Simulation summary

At the hybrid DFT (HSE06) level, the (W_Hf + Hᵢ) complex in ordered Hf₀.₅Zr₀.₅O₂ [Pc, monoclinic] (atomically ordered alloy, global-minimum geometry for each charge state q) (remark: not checked against measurements) shows a relaxation volume (charge 0) of -2.1 Å³.